Simulation summary

Zr2Sn in P4/nmm, (100) surface, 6.1 Å film by r2SCAN+rVV10 -> γ_surf 1.99 J m-2
potassium thallium bromide KTl₂Br₃ in Immm, (010) slab, 6.5 Å film by r2SCAN+SOC (remark: doubtful: it includes the strain energy of another functional's geometry) -> γ_surf 0.10 J m-2
BaSrPtZn in R3m, (11-20) surface, 8.9 Å film by r2SCAN+SOC (remark: doubtful: it includes the strain energy of another functional's geometry) -> γ_surf 0.57 J m-2
Sc3O in R-3c, (10-10) surface, 8.1 Å film by r²SCAN -> γ_surf 1.30 J m-2
RbNa2TaSe4 in I-42m, (100) surface, 3.8 Å film by PBEsol -> γ_surf 0.23 J m-2
niobium tungsten silicide NbW₂Si₆ in I4/mmm, (110) slab, 6.8 Å film by PET-OMat-S (machine-learned potential) -> γ_surf 1.98 J m-2
In2PAs in Pmn21, (100) surface, 10.6 Å film by r2SCAN+SOC (remark: doubtful: it includes the strain energy of another functional's geometry) -> γ_surf 0.67 J m-2
intermetallic WPt₅Cu₄(110) surface in P4/mmm, 3.9 Å film by HISS (remark: doubtful: it includes the strain energy of another functional's geometry) -> γ_surf 2.17 J m-2
cesium strontium bromide (CsSrBr₃) in R3c, (11-20) slab, 16.7 Å film by HSE06 (remark: doubtful: it includes the strain energy of another functional's geometry) -> γ_surf 0.19 J m-2
yttrium gallium nitride YGaN₂ in P3m1, (11-20) slab, 7.0 Å film by rVV10 (remark: doubtful: it includes the strain energy of another functional's geometry) -> γ_surf 1.04 J m-2
In₄GaP₂As₃(100) surface in C2, 18.7 Å film by PET-MAD-S 1.6 (machine-learned potential) -> γ_surf 0.96 J m-2
ZnInPS(11-20) surface in R3m, 12.0 Å film by r²SCAN -> γ_surf 0.55 J m-2